PBE gives Mn4Cu (R-3m, no. 166) (remark: doubtful: it includes the strain energy of another functional's geometry) a formation energy of 0.16 eV per atom.
PBE gives Al5In3P6As2 (C2, no. 5) a formation energy of -0.45 eV per atom.
PBE+D3(BJ) gives Hf4TeSe6S (P3m1, no. 156) a formation energy of -1.31 eV per atom.
LDA predicts that Sc3AlN4 (Pmmm) (remark: doubtful: it includes the strain energy of another functional's geometry) has a formation energy of -2.03 eV per atom.
MACE-MPA-0 (machine-learned potential) predicts that Hf2SnGeO8 (Immm, no. 71) has a formation energy of -2.71 eV per atom.
PBE+D3(BJ) gives a sheet of MoSTe (P-3m1, no. 164) (1-layer) a formation energy of -0.46 eV per atom.
LDA predicts that Hf2CN (C2/m) has a formation energy of -1.51 eV per atom.
MACE-MPA-0+D3(BJ) (machine-learned potential) predicts that Si3GeN4O2 (P1, no. 1) has a formation energy of -1.53 eV per atom.
When LaPb3 (Pm-3m) is measured, the formation enthalpy is -206 kJ/mol (AuCu3 type, 298 K, calorimetry). PET-OMat-S (machine-learned potential) gives L12 LaPb3 a formation energy of -0.44 eV per atom.
SevenNet-0 (machine-learned potential) predicts that gadolinium indate (C2/m, no. 12) has a formation energy of -2.47 eV per atom.
PBE predicts that Li5Mg (P-62m, no. 189) has a formation energy of -0.03 eV per atom.
PBE gives GeSiO4 (C2221) (remark: doubtful: it includes the strain energy of another functional's geometry) a formation energy of -2.15 eV per atom.